Simulation summary

Calculations on Sc2Ge2Te5 (space group P-3m1) with GGA-PBE yield an electron effective mass of 0.47 electron masses.
With GGA-PBE, we obtain for NaAgBrI (space group R3m) an electron effective mass of 0.25 electron masses.
Calculations on Pb2Se2VO8Cl (space group P2_1) with r²SCAN (remark: doubtful) yield an electron effective mass of 1.90 electron masses.
With PBEsol+U, we obtain for HfGe3O8 (space group P2/m) an electron effective mass of 0.24 electron masses.
With GGA-PBE, we obtain for HfZr2SnS8 (space group I-4) an electron effective mass of 0.53 electron masses.
With optB88-vdW, we obtain for MoSSe (space group P-6m2) (-1.5% uniaxial strain along [11-20]) (remark: doubtful) an electron effective mass of 0.55 electron masses.
With GGA-PBE, we obtain for a two-dimensional structure of PbBi2Te4 an electron effective mass of 0.10 electron masses.
With LDA+U, we obtain for Pb3In2O5F2 (space group I4/mmm) an electron effective mass of 0.48 electron masses.
With r²SCAN, we obtain for Y3AlN4 (space group Cm) an electron effective mass of 0.33 electron masses.
Calculations on ordered W0.25Mo0.75Te2 (space group Imm2) (+2% biaxial strain parallel to (010)) with rev-vdW-DF2 (remark: doubtful) yield an electron effective mass of 0.80 electron masses.
With SCAN, we obtain for YLuO3 (space group P3m1) (remark: doubtful) an electron effective mass of 0.50 electron masses.
With GGA-PBEsol, we obtain for Pb2TiSnO6 (space group P4/mmm) an electron effective mass of 0.70 electron masses.
Calculations on gold monobromide (space group I4_1/amd) (under an applied pressure of 4 GPa) with AM05 yield an electron effective mass of 0.10 electron masses.
Calculations on Ge2SiN4 (space group Cc) (-1% uniaxial strain parallel to [010]) with r²SCAN yield an electron effective mass of 0.31 electron masses.
With GGA-PBE, we obtain for Ga5YN6 (space group P3m1) an electron effective mass of 0.16 electron masses.
With GGA-PBEsol, we obtain for scheelite hafnium germanate (strained +2.25% in shear between [100] and [001]) (remark: doubtful: the result may have an error that comes from the set-up or the analysis) an electron effective mass of 0.74 electron masses.
With TPSS, we obtain for MgHf2O5 (space group Cmcm) (remark: doubtful) an electron effective mass of 1.64 electron masses.
With r²SCAN, we obtain for Ge2SnN4 (space group Pm) an electron effective mass of 0.20 electron masses.
Calculations on InScZnO4 (space group R3m) with rev-vdW-DF2 yield an electron effective mass of 0.27 electron masses.
Calculations on HfGe2SiO8 (space group P3) with GGA-PBEsol yield an electron effective mass of 0.82 electron masses.
Calculations on Zn2Al2O5 (space group P6_3/mmc) (under an applied pressure of 8 GPa) with GGA-PBEsol yield an electron effective mass of 0.32 electron masses.
Calculations on Ba2CaWS6 (space group I4/m) with GGA-PBEsol (remark: doubtful: the gap is so narrow that the bands may be inverted) yield an electron effective mass of 0.38 electron masses.
With PBE+D3, we obtain for In3Ga2AlP6 (space group Cm) an electron effective mass of 0.19 electron masses.
Calculations on SrHfO3 (space group P4mm) with GGA-PBEsol yield an electron effective mass of 0.56 electron masses.